DFT results

- reaction of adsorbed MoO2(NH2)Cl2 with adsorbed H to produce adsorbed MoO2(NH2)Cl and HCl on the Mo/N-terminated (001) surface of β-Mo2N: rev-vdW-DF2 (remark: this method puts whole depositions too far uphill) ΔE_r (each adsorbed species calculated separately) 0.82 eV
- Gd-doped polar orthorhombic HfO2 (Pca2₁) with Gd on 6.25% of cation sites and charge-compensating vacancies on 1.56% of O sites, (001)-oriented film, ε = -2% (biaxial), one Hf30Gd2O63 special quasirandom structure, monodomain, x1 along the long cell axis, x3 along P referenced to fluorite: r²SCAN (remark: not checked against measurements) stiffness tensor element c44 94 GPa, stiffness tensor element c55 92 GPa, stiffness tensor element c66 137 GPa
- AlMe2Cl adsorbed on bare C54-TiSi2(001), coverage 0.64 per nm², intact: r2SCAN+rVV10 (remark: the thin slab distorts; the surface is metastable, as it has a lower form; at best metastable, as a reacted form is lower in r2SCAN+rVV10) largest Δd(Al-C) on adsorption 0.095 angstrom, largest Δd(C-H) on adsorption 0.013 angstrom
- amorphous hydrogenated silicon carbonitride (a-SiCN:H) containing 21 at.% hydrogen (Si46N32C26H28 model), reaction Si-H + H2O → Si-OH + H2 of one molecule with one Si-H bond, one representative site: d(Si–H) = 1.49 Å, attacked Si neighbors 1 H + 1 N + 2 C, leaving H neighbors 1 Si: PBE0-D3(BJ) on r2SCAN+rVV10 geometries (remark: the glass is a bond-switching model; this glass's gap and easiest reactions may be those of defects) calculated E_g(Γ) before the molecule arrives 4.64 eV, calculated Γ–Γ gap of the periodic cell at the reactant-complex geometry 4.71 eV, calculated E_g(Γ) at the transition state 4.54 eV, calculated zone-center band gap of the reacted supercell 4.88 eV
- wurtzite AlN doped with Zr (6.25% of cation sites), charge-compensated by cation vacancies (2.08% of cation sites), film orientation (0001), -1% biaxial strain, single quasi-random Al44Zr3N48 supercell, mono-domain: LDA (remark: the same calculation in r2SCAN+rVV10 missed its lab check) piezoelectric strain coefficient d33,f of a clamped thin film, normal to the film plane 6.50 pm/V
- monoclinic HfO2 (P21/c), Br substitutional on O (Br_O), Wyckoff 4e, neighbour shell 3 × Hf + 1 × O, d_avg = 2.19 Å: HSE06 (remark: a further charge may be stable; this method missed its lab check) max. stable charge state q 1 e, lowest stable charge state 0.00 e
- bare Ru(0001), reaction C2H5S* → C2H4 + SH* at a full inhibitor layer of ethanethiol (bound by EtSH → C2H5S* + ½ H2; 6.3 per nm²), 1.57 nm² cell: transition-state theory on r2SCAN+rVV10 (remark: this method missed its lab check on layers' densities and losses; a higher saddle may lie on the way; the loss may only thin the layer; the path was followed in a higher electronic state; the saddle covers only part of the step; with estimated vibrations) lg(r_net / s⁻¹) per site, competing pathways excluded, T = 150 °C -5.7, lg(r_net / s⁻¹) per site, competing pathways excluded, T = 250 °C -2.1, lg(r_net / s⁻¹) per site, competing pathways excluded, T = 350 °C 0.3, lg(r_net / s⁻¹) per site, competing pathways excluded, T = 450 °C 2.1
- antiparallel bilayer of BN in Ab Ba stacking, stacking written from the bottom layer up, anion sites capitalized: rev-vdW-DF2 (remark: not checked against measurements) valence band edge E_v relative to the vacuum above the top surface -6.016 eV, energy of the conduction band bottom with the top-side vacuum level set to zero -1.576 eV
- bare Mo(110), reaction MoO2Cl2 → MoO2Cl2* (between the inhibitors) at a full inhibitor layer of butanal (bound by butanal → C4H7O* + ½ H2; 5.9 per nm²), 1.54 nm² cell, gas at 10 Pa: transition-state theory on rev-vdW-DF2//r2SCAN+rVV10 (remark: not checked against measurements; from a constrained structure, not a true saddle; other bonds change too; the top may be a constrained point on the way into the layer; with estimated vibrations) log k_b (base 10, backward reaction, s⁻¹) at 400 °C -1.0
- β-Si3N4(0001) surface terminated with 6.0 NH2 and 6.0 NH per nm², band of the C-C stretch of CH bonded to two C and Hf (mixed with the bend of CH bonded to two C and Hf; the highest in wavenumber of 3 such; one mode per cell) at the reacting site after the step N-H* + Hf(MeCp)2Me(OMe) → N-Hf(MeCp)2(OMe)* + CH4, 1.5 nm² per periodic cell: rev-vdW-DF2 (remark: not checked against measurements; the product may have lower forms) I_IR per cell (E ⊥ surface) 3.4 km/mol
- CCl3 + F⁺ + 2e⁻ channel in the electron ionization of gas-phase CFCl3: PBE0-D3(BJ)//ωB97X-D3(BJ) thermodynamic energy threshold E_thr at 0 K 21.75 eV
- F⁻-promoted hydrolytic cleavage of the Si–N bond of SiF3-N(SiH3)2 (a cluster representing silicon nitride) in water, plus 3 explicit H2O, etchant conc. 1 M, proceeding associatively: ωB97M-V/C-PCM//B3LYP-D4 (remark: this method missed its lab check) ΔG_RC relative to isolated reactants (T = 25 °C) 38.0 kJ mol⁻¹, ΔG of the first intermediate (adduct) vs. separated reactants at 25 °C -35.0 kJ mol⁻¹, G(TS2) − ΣG(isolated reactants) for the Si–O bond-forming step at 25 °C -16.7 kJ mol⁻¹, relative Gibbs energy of the adduct INT2 (25 °C, separated reactants as zero) -23.7 kJ mol⁻¹, relative Gibbs energy of intermediate 3 (adduct, 25 °C, separated reactants = 0) 22.9 kJ mol⁻¹, G_TS4 − ΣG(isolated reactants) at 25 °C (cleavage of the Si–F bond and transfer of H) 27.5 kJ mol⁻¹
- Sn(OtBu)4 adsorbed on hydroxylated α-Al2O3(0001), with 15.3 bridging OH per nm², intact molecule, surface coverage 0.73 nm^-2: r2SCAN+rVV10 (remark: not checked against measurements) adsorption energy (negative if bound) -0.96 eV
- a (110) superlattice of perovskite SrTiO3 and BaZrO3, 3 and 1 cation planes in turn, stress-free, space group Pmc21, pseudocubic axes a ≤ b: PBEsol on r2SCAN+rVV10 geometries (remark: this method missed its lab check) electronic dielectric constant along a 5.74, high-frequency dielectric constant along b 5.74, high-frequency dielectric constant along c 5.24
- V–Sr pair (neutral atoms, isolated), spin treatment: unrestricted, state: lowest found: scalar-relativistic ωB97M-V (remark: unlike r2SCAN's) 2M_S at R = 1.6 Å 3
- gas-phase reaction AuMe3(PF3) → AuMe3 + PF3: a collision-limit estimate on r2SCAN-D4//PBE0-D3(BJ) (remark: not checked against measurements) log10 of the upper limit to the high-pressure-limit rate constant (s⁻¹) at 200 °C 4.9, log10 of the upper limit to the high-pressure-limit rate constant (s⁻¹) at 300 °C 7.2, log10 of the upper limit to the high-pressure-limit rate constant (s⁻¹) at 400 °C 8.8
- NiSi (Pnma), randomly distributed Si vacancies, 6.2 defects per 100 lattice sites, i.e. 12% of the Si sublattice: LDA on PBEsol geometries (remark: many defects may have changed form on relaxing; a cell changed shape, which a film might not allow) density of states at the Fermi level 0.32 states/(eV atom)
- InGaZnO4 in the amorphous state, Ga atom (neighbours O at 1.79, 1.82 and 1.88 Å; nearest metal Zn at 3.10 Å; 1.86 Å from the defect) with the most spin in its sphere at an O vacancy (charge +1; the missing O was bonded to 1 In, 1 Ga and 2 Zn; nearest metals Ga at 1.9 Å, Zn at 2.0 Å, In at 2.5 Å, Zn at 2.6 Å and Zn at 3.3 Å): HSE06 on r2SCAN geometries (remark: a learned potential made the glass; it may ionize in a larger cell; this form is never the stable one in HSE06) N_s↑ − N_s↓ in the atom's PAW sphere 0.061 electrons, p-orbital spin population in the atom's PAW sphere 0.076 electrons, local d spin magnetization in the PAW sphere 0.014 electrons
- metal/barrier/metal stack of fcc Cu(111), 4 atomic planes of NaCl-structure TiC(001), and fcc Cu(111), bottom-up layer order, 5:3:5 surface meshes in the common cell, largest strain 1.8%, in-plane misorientation of close-packed rows 14° between layers 1 and 2 and 14° between layers 2 and 3, crystal axes of the two leads aligned: PBEsol + Landauer transport (remark: the same calculation in r2SCAN missed its lab check on sharp joins of pure metals; an idealized interface) specific resistance 7.67 fΩ m², average probability of electron reflection 89.5 %, Landauer–Büttiker conductance per unit area 0.1168 ×10¹⁵ S/m²
- Al(CH3CH(CH2)CH3)(acac)_ads → Al(CH3CH(CH2)CH3)_ads + acac_ads on an Al3Sc(111) slab with a mixed Al/Sc surface layer, acac: acetylacetonate: harmonic transition-state theory on rev-vdW-DF2 (remark: this method missed its lab check on barriers; DFT didn't follow the whole path) log₁₀ of the forward rate constant k_f (s⁻¹) at 200 °C 7.5, log₁₀ of the forward rate constant k_f (s⁻¹) at 300 °C 8.5, log₁₀ of the forward rate constant k_f (s⁻¹) at 400 °C 9.1, log10 k_b (s⁻¹ per site, unit coverages) at 300 °C 8.5
- gas-phase dissociative electron attachment e⁻ + ZnEt(NMe2) → Zn(NMe2) + C2H5⁻: B2GP-PLYP-D3(BJ)//ωB97X-D3(BJ) (remark: not checked against measurements) thermodynamic energy threshold E_thr at 0 K 3.25 eV
- Ba-doped polar orthorhombic HfO2 (Pca2₁) with Ba on 3.12% of cation sites and charge-compensating vacancies on 1.56% of O sites, (111) thin film, in-plane biaxial strain +1%, one Hf31BaO63 quasirandom supercell, homogeneous ferroelectric switching with the path passing through the tetragonal polymorph: r2SCAN+rVV10 (remark: not checked against measurements; the tetragonal structure is distorted) transition-state energy for polarization switching, relative to the initial polar state 76.1 meV per formula unit, energy difference between the reversed and initial states at fixed dopant positions 46.5 meV per formula unit, ferroelectric polarization P_s along c, half of the total reversal 2P_s 46.6 μC cm⁻², out-of-plane spontaneous polarization 26.8 μC cm⁻²
- gaseous AsI2, name: arsenic diiodide: r2SCAN-D4//ωB97X-D3(BJ) (remark: not checked against measurements; a ground state's spin is unsure; probably a little low, as the bonds to iodine come out too short) first VDE of the corresponding monoanion 1.92 eV
- amorphous In-Ga-Zn-O (In:Ga:Zn = 1:3:6), Zn atom (bonded to 5 O; 3.39 Å from the defect) at interstitial H (charge -1; as H on metal; nearest metals Ga at 1.6 Å, Ga at 2.3 Å, Zn at 2.6 Å, Zn at 3.1 Å and Zn at 3.3 Å): r²SCAN (remark: not checked against measurements; a learned potential made the glass; usually not the lowest form at this charge; without the cell's charged background, about 0.2 eV higher per unit of positive charge; with the core hole its sign may differ) initial-state ΔBE(Zn 1s) vs. the Zn mean in the defect-free film 0.28 eV, initial-state Zn 1s core-level binding energy shift relative to the same atom in the defect-free structure -0.01 eV
- ordered Hf0.5Zr0.5O2 (Pc), H–Ti defect pair (H_i–Ti_Hf), ordered alloy, ground-state structure in each charge state: HSE06 (remark: not checked against measurements) defect relaxation volume in charge state +1 at E_F = E_VBM -3.3 Å³, Ω_rel for q = +1 with E_F at the conduction-band minimum -1.5 Å³, slope of defect formation energy vs. (001) biaxial tensile strain, charge state +1, Fermi level at VBM 65 meV/%, formation energy strain slope, uniaxial tension ∥ [100], q = +1, E_F − E_VBM = 0 -8 meV/%
- magnesium-doped Hf0.5Zr0.5O2, monoclinic P21/c polymorph, 6.25% cation-site substitution, 3.12% of O sites vacant as compensation, in-plane lattice fixed to the polar phase's (001) plane at -2% biaxial strain, most stable orientation of this phase, one Hf15Zr15Mg2O62 special quasirandom structure: r2SCAN+rVV10 (remark: not checked against measurements) calculated band-gap energy (counting any defect levels) 4.28 eV
- CaIn (I4/mmm), r2SCAN-relaxed structure: r²SCAN ρλ along the a axis at constant λ 36.5 ×10⁻¹⁶ Ω m², ρ₀λ product along c (constant mean free path approximation) 11.0 ×10⁻¹⁶ Ω m², ρλ product (constant mean free path, from the direction-averaged conductivity) 20.6 ×10⁻¹⁶ Ω m²
- gas-phase dissociation HfCl3(NEt2) → HfCl2(NEt2) + Cl: r2SCAN-D4//ωB97X-D3(BJ) (remark: not checked against measurements) BDE(0 K) 5.32 eV
- dissociative electron attachment to gas-phase TiCl2Br2 yielding TiCl2Br⁻ + Br: B2GP-PLYP-D3(BJ)//ωB97X-D3(BJ) (remark: not checked against measurements) thermodynamic energy threshold E_thr at 0 K 1.38 eV
- reaction of the OH⁻ anion with GaCl2(H2O)–NH2 (model compound for GaN) that cleaves the Ga–N linkage in water, 3 additional explicit water molecules, 1 M etchant, hydrolysis: LC-ωPBE-D3(BJ)/SMD//B3LYP-D4 (remark: this method missed its lab check; includes the metal's uptake of water; the metal may hold too few waters) ΔG_RC relative to isolated reactants (T = 25 °C) -19.5 kJ mol⁻¹, Gibbs free energy of activation for Ga–N bond cleavage at 25 °C relative to the separated reactants 7.5 kJ mol⁻¹, Gibbs free energy of the product complex relative to the separated reactants at 25 °C -10.9 kJ mol⁻¹
- hcp Ru(0001) / fluorite PtAl2(110) junction, stacking listed from the bottom, 15:4 coincidence supercell, up to 1.5% strain, close-packed rows aligned: r²SCAN (remark: an idealized interface; a lower structure may exist) Q_Bader/A of the lower Ru -7.2 e/nm², Q_Bader/A of the upper PtAl2 7.2 e/nm²
- clean Rh(111), surface Rh atom (bonded to H and 9 Rh, and to C of the adsorbate; level with the adsorbate-free surface's top heavy atom) beside reacted SiMe3Cl (split into C2H6Si (on Rh), CH3 (on Rh) and Cl (on Rh)), coverage 1.01 × 10¹⁴ cm⁻²: r2SCAN ΔSCF on r2SCAN+rVV10 geometries (remark: its lab check passed, but had no case like this; other products may be lower) Rh 3d5/2 binding energy (referenced to the Fermi level, calibrated to one measured line) 307.06 eV, Rh 3d5/2 core-level shift with respect to the substrate line -0.16 eV, Rh 3d5/2 core-level shift excluding final-state screening, relative to the same line of the substrate -0.26 eV, final-state contribution to the Rh 3d5/2 core-level shift relative to the substrate peak 0.10 eV